Calculated properties

Q: What does transition-state theory on r²SCAN+rVV10 give for the reaction Mo(CO)6 → Mo(CO)5* + CO on hydroxylated α-cristobalite SiO2(101) (4.9 single silanols/nm²) (1.63 nm² supercell, gas pressure 10 Pa) (remark: not checked against measurements)?
A: The Arrhenius activation energy for product desorption into the gas phase at 250 °C is 0.10 eV, the log10 of the pre-exponential factor for product desorption in s⁻¹ at 250 °C is 13.8 and the log10 of the rate coefficient for desorption of the gaseous product in s⁻¹ at 250 °C is 12.8.

Q: What does transition-state theory on rev-vdW-DF2//r²SCAN+rVV10 give for the reaction Ru(acac)3 → Ru(acac)2* + acac* (Ru(acac)3 = tris(acetylacetonato)ruthenium) on amorphous HfO2 with 6.7 OH per nm² (2.39 nm² cell, gas at 10 Pa) (remark: this method missed its lab check on sticking probabilities; a higher saddle may lie on the way; a lower path may exist; one patch of a glass that a learned potential made; the saddle covers only part of the step; with estimated vibrations)?
A: The log k (base 10, k in s⁻¹) for the surface reaction from the adsorbed state at 250 °C is -5.4.

Task: estimate the transition-state theory on rev-vdW-DF2//r²SCAN+rVV10 result for the reaction MoOF4 → MoOF3* + F* at a full inhibitor layer of butanethiol (bound by BuSH → C4H9S* + ½ H2; 6.1 per nm²) on W (110), bare (1.48 nm² supercell, gas pressure 10 Pa) (remark: not checked against measurements; from a constrained structure, not a true saddle; the adsorbed precursor is ionized, so this holds only at about one per cell; the top may be a constrained point on the way into the layer; with estimated vibrations).
Answer: Arrhenius activation energy Ea with the adsorbed state as initial state, T = 400 °C 2.11 eV and log k (base 10, k in s⁻¹) for the surface reaction from the adsorbed state at 400 °C -3.6

Q: What does optB88-vdW//r²SCAN+rVV10 give for Mo(CO)6 adsorbed on a full inhibitor layer of butyltrihydroxysilane (bound by Si(nBu)(OH)3 → SiC4H11O3* + ½ H2; 5.6 per nm²) on pristine TiN(100) (1.78 nm² surface unit cell) (remark: not checked against measurements)?
A: The energy of molecular adsorption, with negative values meaning bound is -0.43 eV.

Q: What does r²SCAN+rVV10 give for the reaction Mo(PhEt)* + H2 → MoH(PhEt·H)* on amorphous WO3 with 4.1 OH per nm² (a model of tungsten's native oxide), carrying the product of Mo(PhEt)2 → Mo(PhEt)* + PhEt (1.46 nm² surface unit cell) (remark: not checked against measurements; a higher saddle may lie on the way; a lower path may exist; one patch of a glass that a learned potential made; the precursor's own reaction is doubtful)?
A: The activation energy from the adsorbed state is 0.70 eV and the TS energy relative to separated reactants is 0.59 eV.

Task: estimate the transition-state theory on optB88-vdW//r²SCAN+rVV10 result for (cyclopentadienyl)trimethoxohafnium adsorbed on bare cubic TaN(100), distorted (1.54 nm² cell) (remark: not checked against measurements; a structure isn't fully relaxed; its electronic state is in doubt; the ideal slab's distortion is peculiar to this cell).
Answer: Arrhenius E_des for intact molecular desorption at 250 °C 4.07 eV, common logarithm of k_des in s⁻¹ for the molecularly adsorbed species leaving intact at 150 °C -24.9, common logarithm of k_des in s⁻¹ for the molecularly adsorbed species leaving intact at 250 °C -15.7, common logarithm of k_des in s⁻¹ for the molecularly adsorbed species leaving intact at 350 °C -9.4 and common logarithm of k_des in s⁻¹ for the molecularly adsorbed species leaving intact at 450 °C -4.9

Q: What does transition-state theory on HSE06-D3(BJ)//r²SCAN+rVV10 give for the reaction Hf(OiPr)4 → HfC12H28O4(H)* (in which the surface's Si-H bond parts, with what it took from the surface in brackets; Hf(OiPr)4 = tetraisopropoxohafnium) on Si(100)-2×1:H, with a single H on every dimer atom (2.36 nm² supercell, gas pressure 10 Pa) (remark: r2SCAN+rVV10 missed its lab check on sticking probabilities; other bonds change too; the product can fall back, so it assumes a further step that takes 1 s; with estimated vibrations)?
A: The log10 of the net turnover frequency in s⁻¹ at 150 °C, neglecting competing reactions is -9.1, the log10 of the net turnover frequency in s⁻¹ at 250 °C, neglecting competing reactions is -10.6, the log10 of the net turnover frequency in s⁻¹ at 350 °C, neglecting competing reactions is -11.6 and the log10 of the net turnover frequency in s⁻¹ at 450 °C, neglecting competing reactions is -12.3.

Q: What does transition-state theory on optB88-vdW//r²SCAN+rVV10 give for the reaction Ru(EtCp)2 → C14H17Ru* + H* (by C-H scission; Ru(EtCp)2 = bis(ethylcyclopentadienyl)ruthenium) at a full inhibitor layer of aniline (bound by aniline → C6H6N* + ½ H2; 3.3 per nm²), less one molecule per cell, on Ru (10-10), bare (0.92 nm² supercell, gas pressure 10 Pa) (remark: not checked against measurements; assumes that the H is carried off; crowded by its periodic images; its electronic state is in doubt; r2SCAN+rVV10's magnetism here may be an artefact; with estimated vibrations)?
A: The log10 of the net turnover frequency in s⁻¹ at 150 °C, neglecting competing reactions is 4.2, the log10 of the net turnover frequency in s⁻¹ at 250 °C, neglecting competing reactions is 4.1 and the log10 of the net turnover frequency in s⁻¹ at 350 °C, neglecting competing reactions is 4.1.

Q: What does optB88-vdW//r²SCAN+rVV10 give for an inhibitor layer of butanethiol (bound by BuSH → C4H9S* + ½ H2) on Ir (111), bare (1.59 nm² surface unit cell) (remark: r2SCAN+rVV10 missed its lab check on layers' densities and losses)?
A: The reaction energy per added molecule from 0 to 0.6 per nm² is -1.95 eV.

Task: estimate the optB88-vdW//r²SCAN+rVV10 result for the reaction N-H* + Ru(dmbd)(CO)3 → N-Ru(CO)3(dmbd·H)* (Ru(dmbd)(CO)3 = tricarbonyl(2,3-dimethylbutadiene)ruthenium) on β-Si3N4(0001) with a mixed termination of Si-H at 6.0 nm⁻² and NH at 6.0 nm⁻² (1.50 nm² surface unit cell) (remark: not checked against measurements).
Answer: reaction energy with the products still adsorbed and the surface annealed, referenced to the separated reactants 0.25 eV

Q: What does transition-state theory on rev-vdW-DF2//r²SCAN+rVV10 give for the reaction HfCl4 → HfCl3* + Cl* at a full inhibitor layer of butylphosphonic acid (bound by BuPO3H2 → PC4H10O3* + H*; 2.8 per nm²), less one molecule per cell, on wz-CoO(0001) with 5.7 bridging OH nm⁻², as a model of the native oxide on cobalt (1.40 nm² supercell, gas pressure 10 Pa) (remark: not checked against measurements; from a constrained structure, not a true saddle; in the adsorbed product the ligand only bridges to the surface; no saddle was found; the product can fall back, so it assumes a further step that takes 1 s; this method nearly closes the oxide's gap; with estimated vibrations)?
A: The log10 of the net turnover frequency in s⁻¹ at 150 °C, neglecting competing reactions is -1.4, the log10 of the net turnover frequency in s⁻¹ at 250 °C, neglecting competing reactions is -1.0 and the log10 of the net turnover frequency in s⁻¹ at 350 °C, neglecting competing reactions is -0.6.

Task: estimate the transition-state theory on r²SCAN+rVV10 result for HfCl4 adsorbed on a full inhibitor layer of CF3C2H4SH (bound by CF3C2H4SH → C3H4SF3* + ½ H2; 6.1 per nm²), less one molecule per cell, on Cu (111), bare (1.48 nm² supercell, gas pressure 10 Pa) (remark: not checked against measurements; the reference layer relaxed to a lower form; with estimated vibrations).
Answer: log10 of the fractional coverage of physisorbed or chemisorbed intact molecules in equilibrium with the gas at 250 °C, not counting reactions -9.2

Task: estimate the transition-state theory on optB88-vdW//r²SCAN+rVV10 result for the reaction O-H* + HfCl4 → O-HfCl3* + HCl at a full inhibitor layer of bis(dimethylamino)dimethylsilane (bound by SiMe2(NMe2)2 + H* → SiC4H12N* + C2H7N; 2.0 per nm²) on amorphous MoO3 with 4.1 × 10¹⁴ OH/cm² (model of Mo native oxide) (1.46 nm² supercell, gas pressure 10 Pa) (remark: not checked against measurements; from a constrained structure, not a true saddle; one patch of a glass that a learned potential made; the products lie above the transition state; the separated products may be too high; the top may be a constrained point on the way into the layer; with estimated vibrations).
Answer: log10 of the net turnover frequency in s⁻¹ at 150 °C, neglecting competing reactions 4.1, log10 of the net turnover frequency in s⁻¹ at 250 °C, neglecting competing reactions 4.1 and log10 of the net turnover frequency in s⁻¹ at 350 °C, neglecting competing reactions 4.0